Simulation summary

Task: estimate the vdW-DF-C09 result for PbCdSe2 (P-4m2) (remark: without LO-TO splitting).
Answer: ω_max(Γ) 185 cm⁻¹

Task: estimate the HSE06+D3(BJ) result for In3AlS6 (Cm) (+2.4% shear strain between [100] and [010]) (remark: without LO-TO splitting).
Answer: ω_max(Γ) 556 cm⁻¹

Task: estimate the PBEsol result for NaBiTi2O6 (R3) (remark: without LO-TO splitting).
Answer: ω_max(Γ) 799 cm⁻¹

Q: What does PBEsol give for BaCaNi (P21/m) (+2% uniaxial strain along [100], other dimensions held) (remark: without LO-TO splitting)?
A: The ω_max(Γ) is 178 cm⁻¹.

Q: What does HSE06 give for Sc2NiAl (Pmm2) (remark: without LO-TO splitting)?
A: The ω_max(Γ) is 373 cm⁻¹.

Q: What does PET-OMat-S (machine-learned potential) give for Au2C (P63/mmc) (remark: without LO-TO splitting)?
A: The ω_max(Γ) is 233 cm⁻¹.

Task: estimate the HSE06 result for Na2LiTaS4 (P-42m) (+1% uniaxial strain along [100]) (remark: without LO-TO splitting).
Answer: ω_max(Γ) 444 cm⁻¹

Task: estimate the HSE06 result for SnPbSeTe (Pmm2) (remark: without LO-TO splitting).
Answer: ω_max(Γ) 126 cm⁻¹

Q: What does HSE06 give for LaMgAsO (P4/nmm) (remark: without LO-TO splitting)?
A: The ω_max(Γ) is 428 cm⁻¹.

Q: What does PBEsol give for Sn4ZnS2Se3 (Imm2) (constrained to the Cd4ZnS2Se3 lattice) (remark: without LO-TO splitting)?
A: The ω_max(Γ) is 308 cm⁻¹.

Q: What does HSE12s give for Co2AlSi2 (P-3m1) (remark: without LO-TO splitting)?
A: The ω_max(Γ) is 444 cm⁻¹.

Task: estimate the vdW-DF-cx result for CsBrI2 (R-3m) (remark: without LO-TO splitting).
Answer: ω_max(Γ) 146 cm⁻¹

Task: estimate the PBEsol result for Ti3Mg2 (R-3m) (biaxial ε∥ = -0.8%, (0001) plane) (remark: without LO-TO splitting).
Answer: ω_max(Γ) 313 cm⁻¹

Q: What does r2SCAN give for ordered Mg0.5Cd0.5S0.5Se0.5 (P3m1) (remark: without LO-TO splitting)?
A: The ω_max(Γ) is 334 cm⁻¹.

Q: What does HISS give for MgAl3 (I4/mmm) (constrained to the VAl3 lattice) (remark: without LO-TO splitting)?
A: The ω_max(Γ) is 427 cm⁻¹.

Task: estimate the PBEsol result for ScZn2BiO6 (R3) (remark: without LO-TO splitting).
Answer: ω_max(Γ) 622 cm⁻¹